Within LAK on r2SCAN geometries, InGaZnO4 in the R3m structure with 11.1% V occupancy of the Ga positions (dopant density 1.4×10²¹ cm⁻³) (crystal with Ga and Zn in separate layers, periodic array of neutral dopants, at the undoped r2SCAN lattice, site symmetry m, no spin-orbit coupling) (remark: not checked against measurements; another form is close in energy, and other methods may prefer it) is found to have a theoretical mean energy of the majority-spin V d level in the gap relative to the VBM of 1.84 eV, a theoretical bottom of the majority-spin vanadium d band inside the band gap above the valence-band edge of 1.82 eV, a theoretical E_top of the majority-spin V d gap level − E_VBM of 1.85 eV, an electron filling of the spin-majority V d-derived gap level of 100 % and a share on V of the majority-spin V d level in the gap of 81 %. Ni on Al's site in wurtzite AlN (P63mc) (charge +1, spin 1, about C3v symmetry, nucleus: Al with 4 N at 1.88 to 1.90 Å, 3.14 Å from the atom with the most spin, mean of 6 alike) was studied in r2SCAN on HSE06 geometries (remark: may be spin-contaminated), where its spin density integrated over the atom's Voronoi cell equals 0.008 electrons. Within hybrid DFT (HSE06), Hg incorporated on the Hf sublattice (HgHf) in monoclinic HfO2 (charge -3, spin 1/2, about C1 symmetry, nucleus: O with 3 Hf at 2.03 to 2.15 Å, 2.55 Å from the atom with the most spin) (remark: this charge is never the stable one) is found to have an isotropic part of the ¹⁷O hyperfine tensor of -68.1 MHz, a ¹⁷O anisotropic hfi parameter (A∥ − a)/2 of -4.86 MHz, an e²qQ/h for ¹⁷O of -0.77 MHz, a quadrupolar asymmetry parameter ηQ of 0.72, a spin density integrated over the atom's Voronoi cell of 0.057 electrons and a l = 0 projected spin population in the atom's PAW sphere of 0.007 electrons. Within HSE06 on r2SCAN geometries, a Ga atom (bonded to 5 O; 3.07 Å from the defect) at an O vacancy (charge +2; the missing O was bonded to 2 In and 1 Zn; nearest metals In at 1.7 Å, In at 2.4 Å, Zn at 2.8 Å, Ga at 3.1 Å and Zn at 3.5 Å) in amorphous InGaZnO_x (In/Ga/Zn molar ratio 2/1/2) (remark: such values missed their lab check; a learned potential made the glass; the sign means little, as η is near 1) is found to have a gallium-71 quadrupolar coupling C_Q of 15.2 MHz. Within ωB97M-V//ωB97X-D3(BJ), gas-phase ligand exchange between PtCl2(CO)2 and Ga(CH3)3 to form Pt(CH3)Cl(CO)2 and Ga(CH3)2Cl is found to have an Eckart κ(T) for the highest transition state at T = 100 °C of 1, an Eckart κ(T) for the highest transition state at T = 200 °C of 1, an Eckart κ(T) for the highest transition state at T = 300 °C of 1 and an Eckart κ(T) for the highest transition state at T = 400 °C of 1. The Mg–Si complex (MgSi–SiC) in 4H-SiC (P63mc, no. 186) (4H polytype, charge +3, spin 1/2, on the quasi-cubic site of C and the quasi-cubic site of Si, about Cs symmetry, nucleus: Si with 4 C at 1.82 to 1.97 Å, 1 Mg at 2.39 Å and 3 Si at 2.45 to 2.49 Å, part of the defect, 4.29 Å from the atom with the most spin) was studied in DD-PBE0 on HSE06 geometries, where its spin density integrated over the atom's Voronoi cell equals 0.000 electrons. perovskite BaZrO3 with 1 Ce for Zr in 8 formula units (stress-free, space group R-3, pseudocubic axes a ≤ b ≤ c, single domain at 0 K and fixed strain) was studied in r2SCAN+rVV10 with PBEsol's Born charges and ε∞ (remark: this method missed its lab check), where its average total (electronic + ionic) dielectric constant equals 47.8, its static k-value in the a direction equals 47.8, its static εr along b equals 47.8 and its static relative permittivity along the c axis equals 47.8. Si(OH)3-OPO(OH)2 + H2O (NH3-assisted) in aqueous solution, Si-O bond cleavage (phosphosilicate glass cluster model) (3 further explicit waters, etchant at 1 mol/L, associative path) was studied in r2SCAN-D4/SMD//B3LYP-D4 (remark: this method missed its lab check; the change with temperature is unreliable), where its log₁₀(k_TST/s⁻¹) per bond (80 °C, [etchant] = 1 M) equals 5.6. Within PBE0-D3(BJ)//ωB97X-D3(BJ), the gas-phase ligand exchange Pt(CH2CHCH2)2 + SiH3N(CH3)2 → Pt(CH2CHCH2)(N(CH3)2) + SiH3CH2CHCH2 (remark: not checked against measurements) is found to have a ΔHTS (298 K, singlet, step 2 of 2, vs. separated reactants) of 87.9 kJ/mol. Within hybrid DFT (HSE06), polar orthorhombic (Pca21) ZrO2 with Sc on 6.25% of the cation sites and Cl on 3.12% of the anion sites (stress-free, one quasi-random Zr30Sc2O62Cl2 cell, single domain, axis 1 the long one and 3 along the polarization as counted from fluorite) (remark: not checked against measurements) is found to have a 33 component of the piezoelectric strain tensor d of -3.2 pm/V, a 31 component of the piezoelectric strain tensor d of -6.0 pm/V, a 32 component of the piezoelectric strain tensor d of -2.7 pm/V, a 15 component of the piezoelectric strain tensor d of -6.1 pm/V, a 24 component of the piezoelectric strain tensor d of 6.8 pm/V and a d33,f (clamped film, along c) of -5.27 pm/V. N out-diffusion at the Ru(10-10) surface (the most weakly bound atom of an adsorbed layer of 4.3 N atoms/nm² (3 per cell), with the others left on the surface, from its most stable site 2.15 to 4.3 Å deep to that up to 2.15 Å deep) was studied in rev-vdW-DF2 + harmonic transition-state theory (remark: not checked against measurements), where its log₁₀(k/s⁻¹) at 200 °C equals -1.5, its log₁₀(k/s⁻¹) at 300 °C equals 1.0 and its log₁₀(k/s⁻¹) at 400 °C equals 2.8. Ta incorporated on the Al sublattice (TaAl) in cubic ordered AlSb0.75As0.25 (P-43m, no. 215) (an ordered alloy) was studied in r2SCAN+rVV10 with HSE06 band edges, where its zero-phonon transition energy for electron capture by the q = +1 defect equals 0.86 eV, its dFC (electron capture, initial charge state +1) equals 0.08 eV and its emission bandwidth at 300 K for electron capture by a center of charge +1 equals 0.15 eV.